Calculated properties

We ran r2SCAN on Eu₄MgIn₃ (space group R3̄m) and found that its bulk modulus is 34 GPa.
We ran r2SCAN on Pd3Ag (space group Cmmm) and found that its bulk modulus is 163 GPa.
We ran PBEsol on TiHfCN (space group P4/mmm) and found that its bulk modulus is 277 GPa.
We ran r2SCAN on Cd2HgO3 (space group Imm2) and found that its bulk modulus is 103 GPa.
When La₂AgAs₂O (space group C2/m) is calculated with SevenNet-0 (machine-learned potential) (remark: doubtful: it relaxed to a cell whose proportions differ from the given one's by over 8%), the bulk modulus is 65 GPa.
When TaCr₇ (space group I4/mmm) (at 6 gigapascals) is calculated with HSE06, the bulk modulus is 297 GPa.
We ran r2SCAN on TlAlF₆ (space group R3̄) and found that its bulk modulus is 35 GPa.
When AgAu₅P (space group P4/mmm) (same cell size and shape as MgAu₅P) is calculated with PBEsol, the bulk modulus is 138 GPa.
When Hf6RuRh (space group I4/mmm) is calculated with r2SCAN, the bulk modulus is 136 GPa.
When TaZn₂ (space group Fd3̄m) is calculated with PBEsol, the bulk modulus is 172 GPa.
We ran PBEsol on Au6BBi2 (space group Fm-3m) (on the lattice of Pd6BBi2) and found that its bulk modulus is 268 GPa.
We ran LDA on Ti2Mn2Ni2GaAl (space group P-4m2) and found that its bulk modulus is 206 GPa.